Calculations on initially bare Ge(100), with buckled dimers (p(2×2)), after adsorbing 0.8 S per nm² (1.28 nm² cell) with r2SCAN+rVV10 (remark: from a provisional projection) yield a mean ICOHP of the intact back bonds to Ge before the modification (surface Ge bonded to 1 S of the added atoms) of -4.86 eV and a mean ICOHP of the intact back bonds to Ge after the modification (surface Ge bonded to 1 S of the added atoms) of -4.84 eV.